DFT results

Formula; Space group; Case; Functional; Remark; e²qQ/h of ²⁷Al [MHz]; N↑ − N↓ in the atom's Voronoi cell [electrons]
wurtzite AlN; P63mc; Hf on Al's site next to Zr on Al's site, charge 0, spin 1, about Cs symmetry, nucleus: Al with 4 N at 1.87 to 1.92 Å, 4.67 Å from the atom with the most spin; r2SCAN on HSE06 geometries; the ground state is unsure; -4.26; 0.010